1. ordered Ge0.75Si0.25 (11-20) in No. 160, 6.0 Å film, hydrogen-capped: MS2 E_vac − E_VBM 4.9 eV